Calculated properties

[HSE06 hybrid DFT] rhombohedral perovskite lanthanum aluminate, N_O–V_O pair (remark: N_O–v_O(+5) may not be converged): metastable transition level above valence band (+5/+4) = 1.02 eV, metastable transition level below conduction band (+5/+4) = 4.44 eV